First-principles data

Task: estimate the transition-state theory on r2SCAN+rVV10 result for the reaction Ru(PhEt)(Et-chd) → C16H21Ru* + H* (by C-H scission; Ru(PhEt)(Et-chd) = (1-ethyl-1,4-cyclohexadiene)(ethylbenzene)ruthenium) on clean W(110) (10 Pa gas pressure, 1.13 nm² cell) (remark: this method missed its lab check on sticking probabilities; crowded by its periodic images; the adsorbed molecule has a nearly broken bond).
Answer: Arrhenius activation energy at 250 °C, relative to the adsorbed state 0.32 eV, log10 of the first-order pre-exponential factor for reaction of the adsorbed species in s⁻¹ at 250 °C 13.9 and common logarithm of the forward reaction rate coefficient (per second, from the adsorbed state) at 250 °C 10.8

Q: What does transition-state theory on optB88-vdW//r2SCAN+rVV10 give for the reaction Ru(acac)2(CO)2 → Ru(acac)2(CO)* + CO (Ru(acac)2(CO)2 = bis(acetylacetonato)dicarbonylruthenium) at a full inhibitor layer of acetic acid (bound by AcOH + OH* → C2H3O2* + H2O; 3.4 per nm²) on amorphous SiO2 surface with an OH density of 4.1 nm⁻² (10 Pa gas pressure, 1.45 nm² cell) (remark: not checked against measurements; an unconfirmed saddle; crowded by its periodic images; one patch of a glass that a learned potential made; the slab has a lower form; with estimated vibrations)?
A: The Arrhenius activation energy at 250 °C, relative to the adsorbed state is 2.10 eV and the common logarithm of the forward reaction rate coefficient (per second, from the adsorbed state) at 250 °C is -9.2.

Task: estimate the transition-state theory on optB88-vdW//r2SCAN+rVV10 result for the reaction Ru(tmm)(CO)3 → C7H5O3Ru* + H* (by C-H scission; Ru(tmm)(CO)3 = tricarbonyl(trimethylenemethane)ruthenium) at a full inhibitor layer of 2,2,6,6-tetramethyl-3,5-heptanedione (enol) (bound by Hthd → C11H19O2* + ½ H2; 1.9 per nm²) on clean Ru(0001) (10 Pa gas pressure, 1.57 nm² cell) (remark: not checked against measurements; an unconfirmed saddle; the inhibitors move aside, over an unknown barrier; the top may be a constrained point on the way into the layer; with estimated vibrations).
Answer: Arrhenius activation energy at 250 °C, relative to the adsorbed state 2.34 eV, common logarithm of the forward reaction rate coefficient (per second, from the adsorbed state) at 250 °C -10.1, log10 of the reverse rate constant in s⁻¹ at 250 °C 7.0 and log10 of the reaction probability at 250 °C -21.6

Task: estimate the transition-state theory on optB88-vdW//r2SCAN+rVV10 result for the reaction RuO4 → RuO3* + O* at a full inhibitor layer of acetylacetone (enol) (bound by Hacac → C5H7O2* + ½ H2; 2.7 per nm²), less one molecule per cell, on clean Cu(111) (10 Pa gas pressure, 1.48 nm² cell) (remark: not checked against measurements; with estimated vibrations).
Answer: Arrhenius activation energy at 250 °C, relative to the adsorbed state 0.73 eV, common logarithm of the forward reaction rate coefficient (per second, from the adsorbed state) at 250 °C 6.2, log10 of the reverse rate constant in s⁻¹ at 250 °C 11.9 and log10(forward TOF / s⁻¹) at 250 °C, without the back reaction 4.2

Task: estimate the transition-state theory on optB88-vdW//r2SCAN+rVV10 result for the reaction Si-H* + SiHCl3 → Si-Cl* + SiH2Cl2 on Si(110) at 1 ML H coverage (one H on every top-layer Si) (10 Pa gas pressure, 1.25 nm² cell) (remark: r2SCAN+rVV10 missed its lab check on sticking probabilities).
Answer: Arrhenius activation energy at 250 °C, relative to the adsorbed state 1.83 eV, common logarithm of the forward reaction rate coefficient (per second, from the adsorbed state) at 250 °C -5.8, log10 of the reverse rate constant in s⁻¹ at 250 °C -6.5 and log10 of the reaction probability at 250 °C -18.7

Task: estimate the transition-state theory on rev-vdW-DF2//r2SCAN+rVV10 result for the reaction [C4H9O3P]H* + Hf(NMe2)4 → [C4H9O3P]Hf(NMe2)3* + HNMe2 (Hf(NMe2)4 = tetrakis(dimethylamido)hafnium) at a full inhibitor layer of butylphosphonic acid (bound by BuPO3H2 → PC4H10O3* + ½ H2; 5.6 per nm²), less one molecule per cell, on bare TiN(100) surface (10 Pa gas pressure, 1.78 nm² cell) (remark: not checked against measurements; an unconfirmed saddle; with estimated vibrations).
Answer: Arrhenius activation energy at 250 °C, relative to the adsorbed state 1.90 eV, common logarithm of the forward reaction rate coefficient (per second, from the adsorbed state) at 250 °C -10.5, log10 of the reverse rate constant in s⁻¹ at 250 °C 12.9 and log10 of the reaction probability at 250 °C -25.8

Q: What does transition-state theory on optB88-vdW//r2SCAN+rVV10 give for the reaction C3H9OSi* + H2 → C3H10OSi + H* at a full inhibitor layer of (diethylamino)trimethylsilane (bound by SiMe3(NEt2) + H* → SiC3H9* + C4H11N; 2.7 per nm²) on amorphous Al2O3 surface with an OH density of 7.2 nm⁻² (10 Pa gas pressure, 1.11 nm² cell) (remark: r2SCAN+rVV10 missed its lab check on layers' densities and losses; one patch of a glass that a learned potential made; the slab has a lower form)?
A: The Arrhenius activation energy at 250 °C, relative to the adsorbed state is 1.77 eV, the common logarithm of the forward reaction rate coefficient (per second, from the adsorbed state) at 250 °C is -6.8, the log10 of the reverse rate constant in s⁻¹ at 250 °C is 7.7, the Arrhenius activation energy for product desorption into the gas phase at 250 °C is 1.22 eV, the log10[k_des(product) (s⁻¹)] at 250 °C is 6.6 and the log10 of the reaction probability at 250 °C is -20.8.

Task: estimate the transition-state theory on rev-vdW-DF2//r2SCAN+rVV10 result for the reaction N-H* + MoCl5 → N-MoCl4* + HCl at a full inhibitor layer of pivalic acid (bound by tBuCOOH + NH2* → C5H9O2* + NH3; 3.4 per nm²), less one molecule per cell, on amorphous Si3N4 with 4.3×10¹⁴ cm⁻² NH2 and 4.3×10¹⁴ cm⁻² NH (10 Pa gas pressure, 1.16 nm² cell) (remark: not checked against measurements; from a constrained structure, not a true saddle; its edge-sharing tetrahedra may be unusually reactive; one patch of a glass that a learned potential made; the slab has a lower form; the true top may be higher; with estimated vibrations).
Answer: Arrhenius activation energy at 400 °C, relative to the adsorbed state 0.47 eV, common logarithm of the forward reaction rate coefficient (per second, from the adsorbed state) at 400 °C 9.7 and log10 of the reaction probability at 400 °C -3.1

Q: What does transition-state theory on optB88-vdW//r2SCAN+rVV10 give for the reaction Mo(CO)6 → Mo(CO)6* (between the inhibitors) at a full inhibitor layer of butylamine (bound by BuNH2 → C4H10N* + ½ H2; 5.9 per nm²), less one molecule per cell, on clean Mo(110) (10 Pa gas pressure, 1.54 nm² cell) (remark: not checked against measurements; from a constrained structure, not a true saddle; its electronic state is in doubt; the top may be a constrained point on the way into the layer; with estimated vibrations)?
A: The Arrhenius activation energy at 250 °C, relative to the adsorbed state is 1.62 eV and the common logarithm of the forward reaction rate coefficient (per second, from the adsorbed state) at 250 °C is -6.3.

Task: estimate the transition-state theory on HSE06-D3(BJ)//r2SCAN+rVV10 result for the reaction [C4H9O3P]H* + MoO2Cl2 → [C4H9O3P]MoO2Cl* + HCl at a full inhibitor layer of butylphosphonic acid (bound by BuPO3H2 + OH* → PC4H10O3* + H2O; 3.3 per nm²) on amorphous HfO2 surface with an OH density of 6.7 nm⁻² (10 Pa gas pressure, 1.19 nm² cell) (remark: not checked against measurements; an unconfirmed saddle; one patch of a glass that a learned potential made; with estimated vibrations).
Answer: Arrhenius activation energy at 400 °C, relative to the adsorbed state 0.84 eV, common logarithm of the forward reaction rate coefficient (per second, from the adsorbed state) at 400 °C 7.0, log10 of the reverse rate constant in s⁻¹ at 400 °C 9.4 and log10 of the reaction probability at 400 °C -5.3

Task: estimate the transition-state theory on optB88-vdW//r2SCAN+rVV10 result for the reaction [C4H10O3P]H* + HfCl4 → [C4H10O3P]HfCl3* + HCl at a full inhibitor layer of butylphosphonic acid (bound by BuPO3H2 + OH* → PC4H10O3* + H2O; 3.4 per nm²) on amorphous TiO2 surface with an OH density of 4.1 nm⁻² (10 Pa gas pressure, 1.46 nm² cell) (remark: not checked against measurements; an unconfirmed saddle; one patch of a glass that a learned potential made; with estimated vibrations).
Answer: Arrhenius activation energy at 250 °C, relative to the adsorbed state 0.87 eV, common logarithm of the forward reaction rate coefficient (per second, from the adsorbed state) at 250 °C 4.7 and log10 of the reaction probability at 250 °C 0.0